Relaxed structures from a DFT study of Si on C's site near the interface of nitrided SiO2 on the polar faces of 4H-SiC

They can include metastable forms and reference structures, such as a clean host or a free molecule. Learned potentials proposed many of the starting structures, and made any amorphous part.

A periodic cell (C165H6N26O124Si245, charge +1, net moment 1 μB), relaxed in HSE06:
566
Lattice="10.6704 11.089 0 -11.524 11.089 0 -0.4669 -0.38 26.8402" pbc="T T T"
C -3.533 11.791 0.561
C 7.566 11.788 0.562
C 3.289 7.285 0.704
C 0.206 7.944 0.695
C -9.492 13.149 0.741
C 1.608 13.15 0.735
C 2.866 18.381 0.707
C -0.217 19.033 0.694
C -0.965 2.938 0.826
C -4.76 6.516 0.768
C -1.39 14.027 0.822
C -5.185 17.606 0.763
C 1.217 5.057 0.89
N -2.721 8.787 0.912
N 8.378 8.786 0.911
N -5.689 9.567 0.896
N 5.409 9.565 0.894
N -0.55 10.969 0.922
N 10.548 10.97 0.924
N 4.585 12.466 0.95
C 0.793 16.148 0.887
N -1.846 5.823 1.034
N -8.643 10.25 0.968
N 2.454 10.248 0.967
N -6.515 12.466 0.953
N -4.426 14.697 0.996
N 6.673 14.697 0.999
N -7.328 15.372 1.001
N 3.772 15.374 0.999
N -2.272 16.911 1.03
Si -6.068 7.855 1.306
Si 5.028 7.853 1.301
Si 1.995 8.548 1.344
Si -1.049 9.287 1.314
Si -3.991 10.009 1.275
Si 7.107 10.006 1.274
Si -1.792 12.222 1.327
Si 9.307 12.222 1.33
Si 1.569 19.639 1.349
Si -1.474 20.376 1.313
Si 0.768 3.331 1.449
Si 2.948 5.515 1.447
Si -3.049 7.076 1.42
Si -6.955 10.759 1.387
Si 4.143 10.758 1.384
Si -9.943 11.412 1.383
Si 1.154 11.412 1.379
Si -4.84 12.992 1.371
Si 6.26 12.991 1.37
Si -7.762 13.678 1.387
Si 3.338 13.679 1.383
Si 0.343 14.422 1.444
Si 2.524 16.607 1.444
Si -3.475 18.165 1.418
Si -2.319 4.136 1.455
Si -0.158 6.249 1.487
Si -2.746 15.225 1.451
Si -5.679 15.867 1.454
Si 5.419 15.867 1.458
Si -0.584 17.338 1.483
C -6.101 7.775 3.218
C 4.995 7.774 3.214
C 1.994 8.496 3.242
C -0.969 9.239 3.225
C -3.965 10.031 3.203
C 7.132 10.03 3.201
C -1.838 12.223 3.229
C 9.26 12.223 3.232
C 1.568 19.587 3.244
C -1.395 20.328 3.225
C 0.749 3.335 3.315
C -2.262 4.089 3.32
C 2.885 5.564 3.314
C -0.118 6.288 3.337
C -3.117 7.058 3.295
C -6.953 10.735 3.271
C 4.145 10.734 3.268
C -9.942 11.469 3.271
C 1.154 11.468 3.266
C -4.811 12.946 3.26
C 6.288 12.946 3.259
C -7.808 13.681 3.281
C 3.29 13.682 3.276
C 0.323 14.424 3.309
C -2.691 15.178 3.316
C -5.666 15.919 3.319
C 5.433 15.919 3.321
C 2.46 16.656 3.31
C -0.544 17.378 3.333
C -3.544 18.147 3.292
Si 0.303 1.606 3.9
Si 2.457 3.83 3.928
Si -0.547 4.562 3.937
Si -3.537 5.331 3.934
Si 4.586 6.064 3.917
Si 1.593 6.787 3.92
Si -1.406 7.539 3.916
Si -4.396 8.3 3.872
Si 6.7 8.299 3.869
Si -7.386 9.007 3.877
Si 3.711 9.006 3.872
Si 0.724 9.739 3.881
Si -2.257 10.487 3.857
Si 8.842 10.487 3.856
Si -5.245 11.231 3.892
Si 5.854 11.231 3.889
Si -8.234 11.96 3.908
Si 2.863 11.96 3.901
Si -0.125 12.695 3.894
Si -3.115 13.443 3.9
Si 7.984 13.443 3.903
Si -6.094 14.18 3.911
Si 5.005 14.18 3.908
Si 2.03 14.921 3.921
Si -0.975 15.652 3.93
Si -3.965 16.419 3.932
Si 4.16 17.155 3.917
Si 1.167 17.878 3.918
Si -1.833 18.629 3.914
Si 0.298 20.828 3.885
C 0.304 1.61 5.791
C 2.451 3.837 5.812
C -0.545 4.572 5.817
C -3.536 5.328 5.814
C 4.582 6.065 5.804
C 1.59 6.792 5.81
C -1.407 7.539 5.803
C -4.399 8.285 5.78
C 6.696 8.285 5.778
C -7.384 9.007 5.784
C 3.713 9.005 5.78
C 0.729 9.737 5.779
C -2.258 10.481 5.763
C 8.84 10.483 5.762
C -5.245 11.229 5.792
C 5.853 11.23 5.789
C -8.23 11.965 5.801
C 2.866 11.965 5.793
C -0.125 12.699 5.784
C -3.11 13.442 5.792
C 7.99 13.443 5.795
C -6.089 14.184 5.799
C 5.012 14.186 5.794
C 2.024 14.927 5.803
C -0.974 15.662 5.807
C -3.965 16.417 5.811
C 4.157 17.156 5.803
C 1.163 17.884 5.806
C -1.834 18.63 5.799
C 0.303 20.828 5.782
Si 0.74 3.337 6.416
Si -2.261 4.087 6.411
Si 2.879 5.566 6.42
Si -0.126 6.307 6.415
Si -3.116 7.052 6.422
Si -6.099 7.787 6.422
Si 4.997 7.786 6.417
Si 2.01 8.515 6.419
Si -0.977 9.258 6.412
Si -3.966 10.001 6.409
Si 7.133 10.001 6.405
Si -6.953 10.731 6.418
Si 4.145 10.732 6.408
Si -9.939 11.461 6.404
Si 1.158 11.461 6.393
Si -1.833 12.201 6.392
Si 9.267 12.201 6.397
Si -4.814 12.95 6.42
Si 6.285 12.952 6.417
Si -7.792 13.691 6.418
Si 3.307 13.693 6.405
Si 0.31 14.429 6.402
Si -2.689 15.176 6.406
Si -5.669 15.914 6.424
Si 5.429 15.916 6.423
Si 2.453 16.656 6.414
Si -0.553 17.397 6.409
Si -3.542 18.142 6.417
Si 1.584 19.605 6.426
Si -1.403 20.35 6.413
C -1.402 1.108 8.277
C 0.741 3.342 8.3
C -2.265 4.094 8.286
C -5.244 4.826 8.312
C 2.881 5.568 8.303
C -0.129 6.315 8.298
C -3.112 7.048 8.316
C -6.1 7.782 8.315
C 4.996 7.78 8.313
C -9.087 8.516 8.324
C 2.009 8.514 8.321
C -0.974 9.261 8.31
C -3.967 9.998 8.305
C 7.133 9.999 8.3
C -6.953 10.731 8.317
C 4.144 10.73 8.307
C -9.935 11.458 8.285
C 1.161 11.458 8.276
C -1.833 12.196 8.27
C -4.815 12.954 8.311
C 6.284 12.956 8.308
C -7.787 13.698 8.299
C 3.315 13.699 8.28
C 0.31 14.434 8.282
C -2.695 15.182 8.279
C -5.674 15.913 8.314
C 2.456 16.657 8.292
C -0.558 17.405 8.285
C -3.539 18.138 8.31
C -1.4 20.355 8.307
Si -1 2.841 8.866
Si -3.962 3.598 8.933
Si 1.167 5.101 8.893
Si -1.826 5.809 8.935
Si -4.821 6.551 8.944
Si 3.292 7.284 8.949
Si 0.299 8.027 8.949
Si -2.685 8.774 8.935
Si -5.673 9.499 8.948
Si 5.428 9.499 8.934
Si 2.436 10.238 8.935
Si -11.635 10.988 8.934
Si -0.544 10.988 8.92
Si -3.535 11.721 8.931
Si 7.566 11.723 8.929
Si -6.523 12.459 8.941
Si 4.575 12.46 8.928
Si -9.484 13.171 8.89
Si 1.614 13.183 8.858
Si -1.429 13.931 8.856
Si -4.389 14.684 8.934
Si 3.722 15.423 8.938
Si 0.741 16.194 8.879
Si -2.251 16.897 8.927
Si -5.244 17.636 8.936
Si -0.131 19.116 8.948
Si -3.105 19.865 8.934
Si -7.805 7.284 8.954
Si -8.663 10.24 8.956
Si -7.376 15.421 8.951
C -1.006 2.84 10.716
C 1.628 13.181 10.708
C -1.436 13.927 10.706
C 0.742 16.208 10.738
C -3.954 3.603 10.829
C 1.168 5.119 10.759
C -1.819 5.809 10.843
C -4.817 6.549 10.841
C -2.683 8.78 10.829
C 5.422 9.487 10.834
C -11.628 10.998 10.84
C -0.534 10.996 10.822
C -3.532 11.725 10.831
C 7.567 11.728 10.827
C -6.528 12.463 10.838
C 4.569 12.457 10.827
C -9.474 13.164 10.752
C -4.383 14.69 10.829
C 3.725 15.426 10.844
C -2.247 16.893 10.829
C -5.24 17.634 10.83
C -3.103 19.872 10.827
C -7.813 7.276 10.86
C 3.282 7.281 10.872
C 0.294 8.027 10.882
C -5.678 9.488 10.851
C -8.669 10.235 10.867
C 2.43 10.231 10.857
C -7.377 15.43 10.865
C -0.143 19.112 10.857
Si 0.736 3.34 11.144
Si 0.309 14.437 11.119
Si -1.383 1.148 11.434
Si -2.226 4.066 11.436
Si -3.105 7.052 11.44
Si 1.999 8.508 11.449
Si 7.129 10.004 11.44
Si 4.151 10.726 11.439
Si 1.17 11.52 11.429
Si -1.813 12.237 11.424
Si -4.82 12.967 11.44
Si 6.279 12.967 11.431
Si 3.283 13.701 11.438
Si -2.654 15.157 11.43
Si -3.525 18.141 11.426
Si -5.232 4.826 11.47
Si 2.843 5.55 11.492
Si -0.119 6.282 11.495
Si -6.109 7.755 11.493
Si 5.005 7.753 11.467
Si -9.109 8.5 11.483
Si -0.988 9.287 11.457
Si -3.974 10.005 11.455
Si -6.953 10.732 11.463
Si -9.929 11.489 11.502
Si -7.817 13.697 11.464
Si -5.652 15.915 11.475
Si 2.42 16.637 11.479
Si -0.544 17.372 11.481
Si -1.4 20.375 11.471
C 0.312 14.432 12.843
C 0.738 3.345 12.869
C -1.366 1.177 13.335
C -3.097 7.062 13.31
C -3.975 10.012 13.346
C 7.113 10.011 13.324
C 4.126 10.692 13.338
C 1.196 11.553 13.347
C -1.788 12.26 13.329
C -4.834 12.978 13.31
C 6.256 12.973 13.3
C 3.27 13.712 13.345
C -2.615 15.14 13.349
C -3.521 18.152 13.29
C -2.189 4.055 13.357
C -5.197 4.831 13.382
C 2.817 5.548 13.444
C -6.13 7.721 13.415
C 4.97 7.715 13.375
C -9.127 8.489 13.367
N 1.999 8.511 13.352
C -0.975 9.306 13.364
C -6.954 10.72 13.354
C -7.834 13.721 13.373
C -5.612 15.926 13.391
C 2.397 16.595 13.416
C -0.554 17.345 13.435
C -1.408 20.407 13.381
C -0.122 6.289 13.463
C -9.927 11.515 13.491
Si -0.063 12.941 13.85
Si 0.364 1.847 13.888
Si -2.69 2.356 13.927
Si 2.209 3.748 13.891
Si -0.368 4.387 13.906
Si -3.447 5.325 13.907
Si -7.413 8.988 13.925
Si 3.729 8.967 13.921
Si 0.722 9.847 13.944
Si 8.807 10.557 13.938
Si 5.833 11.246 13.926
Si 2.914 11.995 13.95
Si -3.111 13.45 13.922
Si 1.788 14.832 13.862
Si -0.795 15.477 13.88
Si -3.85 16.426 13.918
Si -1.436 7.599 13.996
Si -4.404 8.267 13.972
Si 6.708 8.268 13.95
Si -2.285 10.562 13.954
Si -5.262 11.257 13.95
Si -8.184 11.989 14.006
Si -6.095 14.222 13.991
Si 4.995 14.219 13.981
Si -1.841 18.678 13.953
Si -6.552 5.957 14.055
Si 4.565 5.963 14.053
Si 1.551 6.746 14.12
Si -10.374 9.748 14.065
Si 1.14 17.826 14.076
C 0.739 3.306 15.184
C 0.322 14.378 15.157
H 6.693 8.259 15.429
O -3.197 5.394 15.529
H -4.399 8.265 15.452
O 3.616 8.763 15.527
O -7.608 8.943 15.545
O -3.554 16.553 15.527
O -2.724 2.178 15.565
O -2.537 10.734 15.595
O 8.538 10.732 15.569
O 3.196 12.035 15.581
O -7.874 12.072 15.626
O -3.118 13.275 15.559
O 4.542 5.679 15.691
N -1.678 7.746 15.715
N -5.214 11.511 15.694
N 5.86 11.484 15.662
N -6.141 14.202 15.749
N 4.928 14.176 15.742
O 4.097 16.73 15.691
N -2.012 18.876 15.664
N 0.319 20.518 15.807
N 1.572 6.895 15.883
N 1.205 17.884 15.852
Si 0.784 10.015 16.215
Si 7.478 11.827 16.184
Si -3.594 11.85 16.2
H 0.309 14.341 16.244
H 0.725 3.276 16.271
Si -8.961 8.434 16.28
Si 4.616 12.535 16.26
Si -6.46 12.566 16.293
Si -2.163 6.244 16.42
Si -2.525 17.42 16.427
Si 2.357 8.37 16.478
O -0.75 5.428 16.644
Si 4.534 15.55 16.742
Si -6.505 15.588 16.734
O -1.156 16.54 16.69
Si -1.034 19.873 16.694
Si -0.952 8.738 16.949
Si 0.54 6.28 17.199
Si 0.189 17.353 17.176
O -5.388 16.267 17.697
O -3.299 17.869 17.741
O -0.393 18.778 17.716
O -5.069 5.16 17.756
O -2.903 6.649 17.762
O -0.09 7.641 17.823
O -8.499 8.403 17.804
O 7.44 11.912 17.762
O -3.576 11.961 17.777
O 3.43 14.932 17.811
O -7.597 15.027 17.833
O -1.716 20.805 17.821
O 4.46 12.548 17.871
O -6.612 12.619 17.908
O 2.882 8.067 17.96
O -1.792 9.4 18.184
Si -4.632 17.426 18.526
O 1.11 5.623 18.59
Si -4.268 6.318 18.551
O 0.732 16.754 18.605
O 5.965 7.649 18.728
O -5.123 7.686 18.7
O -0.107 11.358 18.705
Si 3.499 13.573 18.712
Si -7.537 13.68 18.749
O 2.042 12.876 18.839
O 0.24 0.697 18.859
O -9.021 13.075 18.915
Si 10.006 10.484 19.226
Si -8.625 8.87 19.328
O 2.147 10.223 19.3
O -4.968 10.345 19.344
O 5.994 10.296 19.346
O -9.073 10.421 19.302
Si 7.164 11.423 19.268
Si -3.885 11.556 19.301
Si 2.573 8.669 19.433
Si -1.21 10.346 19.362
Si 1.311 11.597 19.471
Si -9.815 11.84 19.546
Si -5.538 8.863 19.74
Si 5.574 8.786 19.811
O 8.543 10.786 19.76
O -7.136 8.856 19.942
O -2.459 11.147 19.922
O -4.06 16.873 19.919
O -3.703 5.803 19.965
Si 0.651 6.301 20.04
Si 0.267 17.475 20.027
O -0.983 6.152 20.135
O 1.437 7.743 20.121
O 6.955 12.769 20.127
O -4.209 12.914 20.106
O -1.369 17.299 20.13
O 1.025 18.934 20.078
O 4.001 8.68 20.173
O 4.067 13.775 20.201
O -6.951 13.882 20.229
O -0.808 20.938 20.576
O -0.493 9.704 20.691
O -2.23 3.851 20.838
Si -2.332 5.478 20.765
Si -2.708 16.612 20.768
O -2.608 14.986 20.912
O 0.983 11.809 21.05
O 6.342 8.422 21.172
O -4.905 8.456 21.159
O -10.055 11.96 21.153
Si -3.246 2.679 21.32
Si -3.661 13.826 21.345
O 1.157 5.585 21.408
O 0.775 16.764 21.396
Si -6.43 13.71 21.747
Si 4.627 13.66 21.713
Si -10.878 10.721 21.831
O 6.035 14.454 21.815
Si 0.173 10.644 21.862
O -5.027 14.51 21.904
O -2.54 6.075 22.24
O -3.426 10.347 22.169
O 7.663 10.405 22.184
O 4.977 12.144 22.171
O -6.086 12.18 22.176
O -2.961 17.256 22.218
O -2.533 1.843 22.512
Si -4.48 9.186 22.518
Si 6.668 9.198 22.535
O -2.973 12.903 22.485
O 3.51 14.19 22.733
O -0.554 0.163 22.75
O -9.857 9.94 22.816
O 1.229 9.913 22.842
O -0.988 11.245 22.782
O -7.577 14.199 22.755
Si 1.271 5.749 23.011
Si -2.566 11.424 22.997
Si 8.554 11.449 23.014
Si 0.86 16.871 23.002
O 5.351 9.803 23.237
O -5.741 9.838 23.275
Si -3.378 6.564 23.51
O 2.322 6.893 23.451
O -3.789 8.107 23.451
O 7.366 8.165 23.516
Si 4.863 11.302 23.547
O 1.39 15.456 23.541
Si -3.785 17.697 23.514
O 1.907 18.005 23.463
O 1.816 4.354 23.58
Si -6.234 11.341 23.553
O -4.699 5.652 23.7
O -5.122 16.802 23.683
O -0.528 17.207 23.746
O -0.111 6.109 23.754
O -7.795 11.302 23.877
O 3.308 11.258 23.903
Si 2.738 14.741 24.029
Si 3.178 3.654 24.053
Si 2.027 10.339 24.193
Si -9.061 10.364 24.169
O -2.92 11.109 24.562
O 8.223 11.12 24.581
O -6.513 7.298 24.672
O 4.567 7.306 24.674
O 4.205 4.671 24.775
Si -5.817 5.841 24.838
Si 5.29 5.862 24.832
O -2.465 6.52 24.823
Si -8.104 7.522 24.796
Si 2.972 7.496 24.794
O 5.73 11.933 24.782
O -5.389 11.976 24.802
O 3.757 15.752 24.77
O -2.882 17.585 24.826
O 2.531 9.021 24.948
O -8.529 9.055 24.925
Si -0.977 6.043 25.118
O -8.868 13.621 25.094
O 2.211 13.616 25.064
Si -1.387 17.128 25.114
O -0.046 2.164 25.241
O -10.004 11.225 25.15
O 1.09 11.215 25.162
O -0.477 13.238 25.237
O -2.821 2.366 25.378
O -3.241 13.456 25.369
O -1.114 4.466 25.497
Si -3.922 11.961 25.523
Si 7.187 11.951 25.525
O -1.516 15.55 25.492
Si 1.431 1.654 25.705
Si 1 12.739 25.701
Si -1.358 2.909 25.85
Si -1.78 13.995 25.846
O 2.545 6.686 26.143
O -0.299 7.137 26.144
O 2.125 17.808 26.143
O -0.718 18.226 26.142
O -5.01 5.861 26.23
O -5.424 16.969 26.222
H 0.79 4.682 26.641
H 0.367 15.772 26.639
